Calculated properties

At the r2SCAN on HSE06 geometries level, Mg on the Al site paired with Hf on the Al site in corundum (Al₂O₃) (charge -1, spin 1/2, about C3 symmetry, nucleus: O with 4 Al at 1.86 to 1.98 Å, 3.37 Å from the atom with the most spin, mean of 3 alike) (remark: in a test radical the isotropic part was over 25% off the all-electron value) shows an isotropic ¹⁷O hyperfine coupling a of -22.3 MHz and an axial ¹⁷O hyperfine coupling b (A∥ = a + 2b) of -1.82 MHz.
At the r2SCAN level, an O atom (bonded to 2 In, 1 Ga and 1 Zn; to 1 In, 1 Ga and 1 Zn without the defect; 2.48 Å from the defect) at interstitial H (charge -1; as H on metal; nearest metals In at 1.8 Å, Zn at 2.4 Å, Zn at 2.5 Å, In at 2.8 Å and Zn at 3.0 Å) in amorphous multicomponent oxide with In, Ga and Zn cations in a mole ratio of 2:1:3 (remark: such values missed their lab check; a learned potential made the glass; usually not the lowest form at this charge) shows a quadrupole coupling C_Q of ¹⁷O of -5.04 MHz and a field-gradient asymmetry η of 0.56.
According to HISS, the oxygen-vacancy–nitrogen complex near the interface of o-HfO₂(100) grown on a-SiO₂ (located 0.7 Å inside the orthorhombic HfO₂ layer from interface 1) (remark: one site in one model; the defect moves or rebonds away from this site; includes a wider rearrangement of the stack; its depth differs with its charge; the same calculation in HSE06 missed its lab check) has a transition level above valence band of orthorhombic HfO2 (+5/+3) of 2.28 eV.
According to r2SCAN+rVV10, a single Ga adatom on one-layer MoSe₂ (remark: may depend on the cell and k-mesh) has a distance to the nearest Se atom (at its lowest site) of 2.72 Å, a height above the clean surface's outermost atom (at its lowest site) of 1.93 Å, a Bader charge (at its lowest site) of 0.58 e and a magnitude of its Hirshfeld spin moment (at its lowest site) of 0.04 μB.
At the PBEsol level, indium-doped HfO₂ in the polar Pca2_1 phase, In on 6.25% of cation sites with compensating V_O on 1.56% of O sites ((111) film, +2% biaxial strain, one Hf₃₀In₂O₆₃ SQS, lowest-barrier unconstrained switching path found, 32 f.u.) (remark: not checked against measurements) shows a switching barrier of 27.6 meV per formula unit.
At the LAK ΔSCF on r2SCAN geometries level, a Hf atom (bonded to 1 N at 2.01 Å and 6 O at 2.10 to 2.38 Å; bonded to the added N; 2.9 Å into the orthorhombic Hf0.5Zr0.5O2 from the electrode's outer plane that the polarization points towards) at N on O's site (4.0 Å into the orthorhombic Hf0.5Zr0.5O2 from the electrode's outer plane that the polarization points towards) in a stack of orthorhombic Hf0.5Zr0.5O2 between TiN(111) electrodes with 5.6 more O per nm² (remark: atoms' shifts narrowly missed their lab check; one small model of the interface; the oxide has a head-to-head domain wall; without the defect, a final state screened by an electron from the metal, up to 1 eV under the poorly screened one; a final state screened by an electron from the metal, up to 1 eV under the poorly screened one; the frozen core made Hf's shifts 21% too large in test molecules) shows a core-level Hf 4f binding-energy shift (relative to the same atom without the defect) of -0.11 eV.
According to HSE06, Si on the Zn site in cubic TeZn has a displacement of the Si atom from the lattice site (charge -2) of 1.16 Å.
At the r2SCAN+rVV10 level, the reaction SbH* → Sb* + H* (decomposition of an adsorbed fragment; the group's H moves to a surface Ge atom that is two bonds from its site) bridging the two atoms of one dimer (Ge and Ge) on otherwise clean Si(001)-2×1, with its top layer of Ge (2.36 nm² cell) shows a H-Ge distance at the transition state (a bond that the reaction forms) of 1.64 Å, a Sb-H distance at the transition state (a bond that the reaction breaks) of 2.53 Å and a lower bound on the transition state's imaginary frequency of 434 cm-1.
At the PBEsol on HSE06 geometries level, K on the Ga site in beta-Ga₂O₃ (C2/m, #12) (charge -1, spin 1/2, on the Ga site with 6 O at a mean 2.00 Å, about C1 symmetry, nucleus: Ga with 6 O at 1.94 to 2.08 Å, 4.13 Å from the atom with the most spin) (remark: this charge is never the stable one; the isotropic part lacks core polarization) shows an isotropic ⁶⁹Ga hyperfine coupling a of -13.3 MHz and an axial ⁶⁹Ga hyperfine coupling b (A∥ = a + 2b) of 1.35 MHz.
According to RPBE, interstitial Si in WSi2 (I4/mmm) (remark: the same calculation in r2SCAN missed its lab check on diffusion in compounds) has a migration barrier (in the basal plane) of 0.37 eV and a migration barrier (along c) of 2.07 eV.
At the PBEsol ΔSCF on r2SCAN+rVV10 geometries level, a C atom (bonded to O, and to Ga of the surface) of intact adsorbed CO on clean In₀.₅Ga₀.₅As(110) slab (at a coverage of 0.69/nm²) (remark: its lab check passed, but had no case like this; the alloy is an ordered stand-in; less sure, as electrons probably drifted into a level that the hole pulls down) shows a core-level C 1s binding energy (from the vacuum level of the adsorbate-free surface, calibrated to one measured line) of 291.92 eV.
At the optB88-vdW on rev-vdW-DF2 geometries level, an ordered monolayer of the thiol C12H23F3S (R-SH → RS* + ½ H2, R = 12,12,12-trifluorododecyl) on bare Rh(111) (3.22 molecules per nm², 1 per cell) (remark: not checked against measurements; noisy by about 0.05 eV) shows a work function of the uncoated surface of 5.47 eV.
According to HSE06 ΔSCF on r2SCAN+rVV10 geometries, an N atom (in C4H12NO3Si; bonded to 2 C and Si) of the adsorbed product of the step O-SiH2(NEt2)* + O3 → O-SiH2(NEtCHMe-OOOH)* (earlier: SiH2(NEt2)2 binds at O-H and loses NEt2 as HNEt2) on OH-terminated α-cristobalite SiO₂(101) bearing 4.9 single Si–OH groups per square nanometer (at a coverage of 0.61/nm²) (remark: not checked against measurements; the product may have lower forms) has a core-level N 1s binding-energy shift (relative to N bonded to 2 C and Si in gaseous SiH2(NEt2)2) of 0.88 eV.
At the DD-r2SCAN level, Ta on the Hf site paired with F on the O site in ordered Hf₀.₅Zr₀.₅O₂ (Pc, #7) (ordered phase of the alloy, minimum-energy defect configuration at each q) (remark: the pair may not be bound; its two charges lie on unlike sites or axes; not checked against measurements) shows a transition level above valence band (+2/+1) of 4.77 eV, a pressure coefficient of the transition level's height above the valence band (+2/+1) of 4 meV/GPa and a pressure coefficient of the transition level's depth below the conduction band (+2/+1) of 10 meV/GPa.
At the transition-state theory with Eckart tunneling on r2SCAN-D4//ωB97X-D3(BJ) level, the reaction of Nb(NH₂)Cl₄ with NH₃ to form Nb(NH₂)₂Cl₃ and HCl in the gas phase (remark: the same calculation in ωB97M-V missed its lab check on rates; a lower saddle may exist) shows a log10 of the rate constant in cm³ molecule⁻¹ s⁻¹ (100 °C, high-pressure limit) of -20.4, a log10 of the rate constant in cm³ molecule⁻¹ s⁻¹ (200 °C, high-pressure limit) of -18.9, a log10 of the rate constant in cm³ molecule⁻¹ s⁻¹ (300 °C, high-pressure limit) of -17.8 and a log10 of the rate constant in cm³ molecule⁻¹ s⁻¹ (400 °C, high-pressure limit) of -17.1.
At the r2SCAN+rVV10 level, (3,3-dimethyl-1-butyne)dicobalt hexacarbonyl on the bare Al(111) surface (coverage 0.91 per nm², reacted: 2 of its O on 2 Al, 2 of its Co on 1 Al, 2 of its C on 1 Al, rearranged, and in the adsorbate 1 C-C bond formed, and in the surface 6 Al-Al bonds opened) (remark: this method missed its lab check; other products may be lower) shows a reactive adsorption energy from the gas (negative if exothermic) of -1.86 eV.
At the transition-state theory on r2SCAN+rVV10 level, the reaction AlMe2* → AlMe* + Me* (further dissociation; following AlMe3 → AlMe2* + Me*; the grafted Al is bonded to three Pt of the surface) on clean Pt(111) (slab model with a 1.07 nm² lateral cell) (remark: not checked against measurements; a ligand had already left the adsorbed group, unlike in the equation; its electronic state is in doubt; the starting fragment isn't quite the equation's; the starting surface has a lower form) shows a log10 of the rate constant of crossing the barrier in s⁻¹ (from the start of the path, 100 °C) of -7.1, a log10 of the rate constant of crossing the barrier in s⁻¹ (from the start of the path, 200 °C) of -3.1, a log10 of the rate constant of crossing the barrier in s⁻¹ (from the start of the path, 300 °C) of -0.5 and a log10 of the rate constant of crossing the barrier in s⁻¹ (from the start of the path, 400 °C) of 1.3.
At the HSE06//r2SCAN+rVV10 level, the reaction HBr(g) → HBr(surface, split or whole) on rearranged form of bare monoclinic HfO2(001), after adsorbing 8.5 HBr per nm² (1.05 nm² cell) (remark: not checked against measurements; a rebuilt layer, which a real surface needn't reach) shows a mean reaction energy (from 5.7 per nm² up to this coverage) of -0.68 eV.
At the transition-state theory on RPBE with r2SCAN+rVV10's prefactor level, an isolated Mg adatom on the bare TiN(100) surface (remark: the same calculation in r2SCAN+rVV10 missed its lab check on barriers; the program warned about an electronic state) shows a rate per path of hopping in the easiest direction (25 °C) of 3.2e+10 s⁻¹, a rate per path of hopping in the easiest direction (100 °C) of 9.6e+10 s⁻¹ and a rate per path of hopping in the easiest direction (250 °C) of 3.4e+11 s⁻¹.
At the r2SCAN level, an O atom (bonded to 3 In and 1 Zn; 2.92 Å from the defect) at an O vacancy (charge +2; the missing O was bonded to 4 In; nearest metals In at 2.3 Å, In at 2.5 Å, In at 2.6 Å, Zn at 3.2 Å and In at 3.4 Å) in amorphous multicomponent oxide with In, Ga and Zn cations in a mole ratio of 4:2:3 (remark: such values missed their lab check; a learned potential made the glass) shows a quadrupole coupling C_Q of ¹⁷O of 1.95 MHz and a field-gradient asymmetry η of 0.68.
At the r2SCAN level, a Ga atom (bonded to 4 O; 3.90 Å from the defect) at an O vacancy holding two H (charge +2; as one H on metal and a hydroxyl; the missing O was bonded to 3 Ga and 1 Zn; nearest metals Ga at 1.8 Å, Ga at 2.0 Å, Ga at 2.4 Å, Zn at 2.7 Å and Ga at 3.5 Å) in amorphous multicomponent oxide with In, Ga and Zn cations in a mole ratio of 1:4:1 (remark: not checked against measurements; a learned potential made the glass; without the cell's charged background, about 0.2 eV higher per unit of positive charge; with the core hole its sign may differ) shows an initial-state Ga 1s binding-energy shift (relative to its element's mean in the defect-free film) of 0.66 eV and an initial-state Ga 1s binding-energy shift (relative to the same atom without the defect) of 0.39 eV.
According to LAK + defect scattering theory, interstitial N next to a vacancy of Al in Al2Ti (Cmmm) (vacancy on the 2b Al site, with the a axis shorter than b) (remark: not checked against measurements) has a residual resistivity in the dilute limit (averaged over directions) of 22.7 μΩ cm per at.%.
According to r2SCAN+rVV10, a surface Pd atom (bonded to H and 9 Pd; level with the adsorbate-free surface's top heavy atom; one of 3 alike) beside the adsorbed product of the step SiH4 → SiH3* + H* on clean Pd(111) (at a coverage of 0.95/nm²) (remark: the product may have lower forms) has a bond length Pd-H of 1.80 Å, a shortest bond length Pd-Pd of 2.70 Å and a longest bond length Pd-Pd of 2.82 Å.
At the G0W0@ωB97X-D3(BJ)//ωB97X-D3(BJ) level, gaseous Si(OMe)3(acac) (name: (acetylacetonato)trimethoxysilane) shows a binding energy of occupied level 7 (counted from the highest, with levels of like energy grouped) of 11.2 eV, a binding energy of occupied level 8 (counted from the highest, with levels of like energy grouped) of 12.5 eV, a binding energy of occupied level 9 (counted from the highest, with levels of like energy grouped) of 12.9 eV, a binding energy of occupied level 10 (counted from the highest, with levels of like energy grouped) of 13.6 eV, a binding energy of occupied level 11 (counted from the highest, with levels of like energy grouped) of 14.1 eV and a binding energy of occupied level 12 (counted from the highest, with levels of like energy grouped) of 14.4 eV.